DFT results

We ran optPBE-vdW on tetragonal CuIn2Co in P4/mmm (remark: not the ground state) and found that its mean atomic volume is 16.6 Å^3/atom.